Computed values

| Compound | Symmetry | Theory | Electron density of states mass [m_e] | Effective density of conduction states at 300 K [per cm³] | Distance to the next conduction band [eV] | Hole mass [m_e] | Hole density of states mass [m_e] | Effective density of valence states at 300 K [per cm³] |
|---|---|---|---|---|---|---|---|---|
| delafossite copper indium oxide | R-3m | r2SCAN meta-GGA | 0.51 | 9.1e+18 | 3.65 | 2.7 | 13 | 1.2e+21 |